formula	symmetry	system	functional	result
intermetallic V$_2$MoMn	Fm$\bar{3}$m	Ti substitutional on vanadium ($\mathrm{Ti_{V}}$), 25% Ti	DFT (r2SCAN)	lattice parameter a 5.969 Å; average distance from the impurity site to the 8 nearest atoms 2.600 Å; relative change in mean atomic volume 2.492 %
BaMg$_2$Ge$_2$ (barium magnesium germanide)	I4/mmm	-	PET-OMat-S (machine-learned potential)	ΔH$_f$ -0.5 eV atom⁻¹
SrCa$_4$S$_5$ (strontium calcium sulfide)	C2/m	-	hybrid DFT (HSE06)	smallest interatomic separation 2.827 Å
intermetallic VPd$_6$CuAu	Cm	-	DFT (LDA)	density of electronic states g(E) within roughly 0.4 eV on either side of the Fermi level 0.924 states/eV per atom; spin polarization near the Fermi level 14.41 %; largest single-site spin moment (m$_{max}$) 0.477 Bohr magnetons
D022 tantalum trialuminide	-	Nb substitutional on Ta (NbTa), 1 in 9	DFT (r2SCAN)	lattice parameter a 3.835 Å; c-axis length 8.513 Å; average distance from the impurity site to the 12 nearest atoms 2.816 Å; relative change in mean atomic volume 0.077 %
ZrTeS$_4$	P2/m	two-dimensional crystal, 1 layer	DFT (LDA)	m$_h$* (harmonic average over directions) 0.254 m_0
Ga$_7$AlSe$_7$S	P3m1	Ge substitutional on Ga (GeGa) (site 4 of 7), 1 in 21	r²SCAN+D3(BJ)	lattice parameter a 3.739 Å; c-axis length 32.07 Å; average distance from the impurity site to the 4 nearest atoms 2.532 Å; relative change in mean atomic volume 0.327 %
Y3RuAl3Sn2	P31m	neutral Y vacancy, 27-atom cell, from the pure elements	DFT (r2SCAN)	E$_{form}$ 3.7 eV